{"compound": "non-crystalline In–Ga–Zn oxide with [In]:[Ga]:[Zn] = 2:3:1", "system": "nearest metal to an H on metal at an O vacancy holding one H (charge -1; with two electrons trapped on metals)", "method": "HSE06 on r²SCAN geometries", "remark": "such values missed their lab check; a learned potential made the glass; some sites may ionize in a larger cell; some sites include a lasting rearrangement of the glass; most sites are probably less stable than at charge +1", "size of the quadrupole coupling C_Q of ⁶⁷Zn (mean over 4 sites where that is Zn) [MHz]": 30.9, "size of the quadrupole coupling C_Q of ⁶⁷Zn (lowest of 4 sites where that is Zn) [MHz]": 18.1, "size of the quadrupole coupling C_Q of ⁶⁷Zn (highest of 4 sites where that is Zn) [MHz]": 49.1, "scatter (1σ) of the size of the quadrupole coupling C_Q of ⁶⁷Zn (over 4 sites where that is Zn) [MHz]": 15.3}
{"compound": "non-crystalline Ga-Zn oxide of metal composition Ga:Zn = 5:1", "system": "metal atom (of those within 4 Å) whose 1s level changes most at an O vacancy (charge +2)", "method": "DFT (r2SCAN)", "remark": "such values missed their lab check; a learned potential made the glass; most sites include a lasting rearrangement of the glass", "size of the quadrupole coupling C_Q of ⁶⁷Zn (mean over 7 sites where that is Zn) [MHz]": 29.9, "size of the quadrupole coupling C_Q of ⁶⁷Zn (lowest of 7 sites where that is Zn) [MHz]": 17.4, "size of the quadrupole coupling C_Q of ⁶⁷Zn (highest of 7 sites where that is Zn) [MHz]": 45.8, "scatter (1σ) of the size of the quadrupole coupling C_Q of ⁶⁷Zn (over 7 sites where that is Zn) [MHz]": 12.9}
{"compound": "non-crystalline Ga-Zn oxide of metal composition Ga:Zn = 1:1", "system": "metal with a share of the trapped electrons at interstitial H (charge -1; with two electrons trapped on metals)", "method": "DFT (r2SCAN)", "remark": "such values missed their lab check; a learned potential made the glass; some sites may ionize in a larger cell; most sites include a lasting rearrangement of the glass", "size of the quadrupole coupling C_Q of ⁶⁷Zn (mean over 27 sites where that is Zn) [MHz]": 27.0, "size of the quadrupole coupling C_Q of ⁶⁷Zn (lowest of 27 sites where that is Zn) [MHz]": 12.8, "size of the quadrupole coupling C_Q of ⁶⁷Zn (highest of 27 sites where that is Zn) [MHz]": 47.3, "scatter (1σ) of the size of the quadrupole coupling C_Q of ⁶⁷Zn (over 27 sites where that is Zn) [MHz]": 10.4, "size of the quadrupole coupling C_Q of ⁶⁷Zn (mean over the 5 sites where it's bonded to 2 O) [MHz]": 43.2, "size of the quadrupole coupling C_Q of ⁶⁷Zn (mean over the 22 sites where it's bonded to 3 O) [MHz]": 23.4}